First-principles data

## Mo3ReS5Se3 (Pm), P substituting for Se (site 2 of 3), 1 in 6
PET-OMAD-S (machine-learned potential) results
remark: doubtful: it includes the strain energy of another functional's geometry
substitution energy E_sub: 0.23 eV